At the r²SCAN level, rhombohedral Cd1 Pb2 Se5 Zn2 (R3m) shows an electron effective mass of 0.64 electron masses.
According to TM, orthorhombic Al1 Cu1 Hg2 S2 Se2 (Fmm2) (remark: doubtful: the gap is so narrow that the bands may be inverted) has a hole mass (harmonic mean over directions) of 0.147 m_e.